Computed values

DFT-r2SCAN gives an O atom (bonded to 1 In and 2 Zn at 1.87 to 2.06 Å) in amorphous InGaZnO4 (defect-free, quenched sample 8) (remark: such values missed their lab check; a learned potential made the glass) a C_Q(¹⁷O) of 5.09 MHz and a ηQ of 0.69.